Computed values

Task: estimate the ωB97M-V//ωB97X-D3(BJ) result for the gas-phase dissociative ionization e⁻ + SiMe3(NH2) → SiMe3⁺ + NH2 + 2 e⁻ (remark: not checked against measurements).
Answer: thermodynamic threshold (T = 0 K) 10.77 eV

Task: estimate the r2SCAN-D4//ωB97X-D3(BJ) result for the gas-phase dissociative ionization e⁻ + BMe2I → BMeI + CH3⁺ + 2 e⁻ (remark: not checked against measurements).
Answer: thermodynamic threshold (T = 0 K) 14.24 eV